Formula; Symmetry; Theory; Bulk modulus [GPa]; experiment
CuInZrSe2S; Pnma; r2SCAN+rVV10; 41; -
orthorhombic HgTe; Pnnm; r2SCAN+rVV10; 31; HgTe (zincblende, F-43m): bulk modulus 42.3 GPa
rhombohedral BBr12Cl3F4GaRb15; R3m; r2SCAN+rVV10; 16; -
tetragonal Ca4MnSi3; I4/mcm; r2SCAN; 48; -